Calculated properties

O vacancy near the interface of HfO2/SiO2 on Si(001) (model 2), 2.0 Å into the amorphous HfO2 from interface 3, the second interface of SiO2 with HfO2, at a site bonded to 3 Hf, Fermi level at the VBM of Si, against O2 molecules / r2SCAN meta-GGA (remark: one site in one model; the defect moves or rebonds away from this site; a lower structure may be missing; not checked against measurements) / defect formation energy in charge state +2 3.61 eV